Simulation summary

SCAN predicts that neutral H_i in Y2ScAlO6 [No. 187] (supercell of 30 atoms) has a net spin magnetic moment per cell of 1 μ_B and a maximum local spin moment of 0.285 μ_B.
r²SCAN gives Au substituting for Mg (site 2 of 2) in Mg2Zn3O5 [Cm] (25% Au) a net spin magnetic moment per cell of 0.974 μ_B and a maximum local spin moment of 0.370 μ_B.
PBEsol gives P_O (site 3 of 3) in Na14Mn2O9 [No. 147] (on 1 of 9 sublattice sites) a net spin magnetic moment per cell of 8.997 μ_B and a maximum local spin moment of 3.736 μ_B.
PBE+D3(BJ) gives As_S in HP3-SiS2 (doped with 6.25% arsenic) a net spin magnetic moment per cell of 1 μ_B and a maximum local spin moment of 0.306 μ_B.